Calculated properties

r2SCAN run on WMoIrAg in Pmma, (100) surface plane, film thickness 8.9 Å finished: mean distance to the nearest neighbour = 2.599 Å, distance between the film's outermost nuclei = 7.996 Å, shortest distance between two atoms = 2.400 Å
HSE06+D3(BJ) run on ZrI2Cl in Amm2, tellurium substitutional on iodine (site 2 of 3), substitution level 1/16 finished: computed gap between filled and empty levels = 0.000 eV
PBEsol run on Zr3Pt3Zn2Ga in Amm2 (remark: doubtful: the cell and its end members may not have kept one structure) finished: energy of mixing from ZrPtGa and ZrPtZn in the P-62m structure = -1.124 meV/atom
r²SCAN+rVV10 run on Sc2Ga2GeO8 in C2/m, neutral oxygen vacancy (next to 2 Ga and 1 Ge), 26-atom simulation cell, with respect to the elemental phases finished: formation energy = 5.75 eV
HSE06 run on Pb2O3 in R-3, (11-20) surface plane, film thickness 5.8 Å finished: electron affinity = 4.15 eV
HSE06 run on MoNiCu2 in P4mm (remark: doubtful: it includes the strain energy of another functional's geometry) finished: formation energy = 0.16 eV/atom
HSE06 run on Ag2Te2Se in P-1, sulfur substitutional on tellurium, substitution level 1/14 (remark: doubtful: it includes the strain energy of another functional's geometry) finished: substitution energy = 0.10 eV
HSE06 run on BaAu2GaSi in P4/nmm, (100) surface plane, film thickness 4.5 Å finished: computed band gap = 0.00 eV
r2SCAN run on ZrAl2Si in I4/mmm finished: lattice constant a = 3.840 Å, lattice constant c = 9.029 Å, density = 4.323 g/cm³, mean distance to the nearest neighbour = 2.715 Å, shortest distance between two atoms = 2.715 Å
LDA run on Ti5C3Si2 in R-3m, W substituting for Ti (site 1 of 3), 1 in 20 (remark: doubtful: it includes the strain energy of another functional's geometry) finished: substitution energy = 1.02 eV
MACE-MPA-0 (machine-learned potential) run on HfTiSi in Pnma finished: formation energy = -0.75 eV/atom
r2SCAN run on CuO in P4_2/mmc, lead substitutional on copper, Pb doping level: 25% finished: density of states within about 0.4 eV of the Fermi level = 0.409 states/eV per atom